First-principles data

Within DFT (r2SCAN), Ni$_{3}$Bi$_{2}$Te$_{2}$ (space group No. 12) is found to have a density of states within about 0.2 eV of the Fermi energy of 0.591 states/eV per atom.
a (100)-oriented Cu$_{8}$Se surface (space group No. 139) (11.7 Å film) was studied in DFT (r2SCAN) (remark: doubtful), where its density of states within about 0.2 eV of the Fermi energy equals 0.268 states/eV per atom.
NbSi (space group No. 198) was studied in TM, where its density of states within about 0.2 eV of the Fermi energy equals 0.491 states/eV per atom.
The (001) surface of TaMo (space group Pmmm) (11.4 Å film) was studied in DFT (PBEsol), where its density of states within about 0.2 eV of the Fermi energy equals 0.759 states/eV per atom.